crystal & symmetry & case & theory & remark & γ_surf [J/m²] \\
\hline
InPtSr & P2₁3, no. 198 & (001) face, 10.5 Å thin film & PET-OMat-S (machine-learned potential) & - & 0.64 \\
CrRuTa₆ & I4/mmm, no. 139 & (100) face, 4.5 Å thin film & r2SCAN meta-GGA & - & 2.82 \\
BaCu₂Rh & R3m, no. 160 & (11-20) face, 4.3 Å thin film & DFT (PBEsol) & - & 1.12 \\
CoPt & R3m, no. 160 & (11-20) face, 4.0 Å thin film & MEAM (force field) & - & 2.18 \\
BaGe₂Pd & R-3m, no. 166 & (10-10) face, 12.4 Å thin film & r2SCAN meta-GGA & - & 0.83 \\
C₂GaSbSc₄ & P-6m2, no. 187 & (11-20) face, 8.3 Å thin film & DFT (PBEsol) & - & 1.45 \\
CdTe₃Zn₂ & Cmc2₁, no. 36 & (100) face, 19.7 Å thin film & CHGNet 0.3.0 (machine-learned potential) & - & 0.05 \\
Ti2CO & I41/amd & (110) surface, 6.0 Å film & HSE06 hybrid DFT & doubtful: it includes the strain energy of another functional's geometry & 2.94 \\
La3W2N6 & I4/mmm & (101) surface, 11.7 Å film & N12 & doubtful: it includes the strain energy of another functional's geometry & 1.22 \\
GaNiPtRh & F-43m, no. 216 & (110) face, 4.2 Å thin film & r2SCAN meta-GGA & doubtful: it includes the strain energy of another functional's geometry & 1.70 \\
PtSi₂Ti & Pmn2₁, no. 31 & (100) face, 4.0 Å thin film & DFT (PBEsol) & doubtful: the reference from which the result counts may be unsound & 1.37 \\
Co₂Ga₅La & Immm, no. 71 & (010) face, 6.8 Å thin film & SevenNet-l3i5 (machine-learned potential) & - & 1.03 \\
Mg₂Pd₃Sn₃ & P6₃/mcm, no. 193 & (11-20) face, 7.9 Å thin film & r2SCAN meta-GGA & - & 1.13 \\
Al₂H₂Sr & P-3m1, no. 164 & (11-20) face, 11.3 Å thin film & vdW-DF2 & doubtful: it includes the strain energy of another functional's geometry & 1.00 \\
MoPd₇ & I4/mmm, no. 139 & (100) face, 5.8 Å thin film & DFT (PBEsol) & - & 2.14 \\
Sc3PdNi2 & P4/mmm & (110) surface, 8.9 Å film & r2SCAN meta-GGA & - & 1.36 \\
MgTaTi & P4/nmm, no. 129 & (110) face, 4.6 Å thin film & DFT (PBEsol) & - & 1.75 \\
NaHgSe & C2/m & (010) surface, 13.4 Å film & PET-OMat-S (machine-learned potential) & - & 0.17 \\
Cr₃Rh₄ & I4/mmm, no. 139 & (100) face, 3.9 Å thin film & DFT (PBEsol) & - & 2.85 \\
LaRhNiSnSb & P4/nmm & (100) surface, 6.6 Å film & SG4 & doubtful: it includes the strain energy of another functional's geometry & 1.34 \\
GeNiPt₅Si₂ & Amm2, no. 38 & (010) face, 5.8 Å thin film & PET-OMat-S (machine-learned potential) & - & 1.49 \\
Hg3STe2 & I-4m2 & (100) surface, 6.7 Å film & r2SCAN meta-GGA & - & 0.18 \\
Au₃Pt & P-6m2, no. 187 & (11-20) face, 7.0 Å thin film & PET-MAD-S 1.6 (machine-learned potential) & - & 1.26 \\
N₂TiZr₂ & C2/m, no. 12 & (010) face, 9.2 Å thin film & DFT (PBEsol) & - & 1.78 \\
CuGe₆Y₂ & Amm2, no. 38 & (010) face, 8.0 Å thin film & DFT (PBEsol) & - & 1.01 \\
ThCr2Si2-type As₂BaRh₂ & - & (101) face, 7.7 Å thin film & DFT (PBEsol) & - & 0.91 \\
Au₄In₂Sb & R-3m, no. 166 & (10-11) face, 6.2 Å thin film & r2SCAN meta-GGA & - & 0.52 \\
CHf₂N₂Nb₂ & Imm2, no. 44 & (100) face, 11.0 Å thin film & r2SCAN meta-GGA & - & 1.74 \\
LaPRh & P6₃/mmc, no. 194 & (11-20) face, 4.1 Å thin film & PET-OMat-S (machine-learned potential) & - & 1.21 \\
Fe8Zn & I4/mmm & (110) surface, 11.9 Å film & PET-OMat-S (machine-learned potential) & - & 2.50 \\
AlCCrZr & P-6m2, no. 187 & (11-20) face, 6.1 Å thin film & r2SCAN meta-GGA & doubtful: it includes the strain energy of another functional's geometry & 1.99 \\
ordered Ga₀.₅Al₀.₅As₀.₅Sb₀.₅ & R3m, no. 160 & (11-20) face, 10.4 Å thin film & DFT (PBEsol) & - & 0.59 \\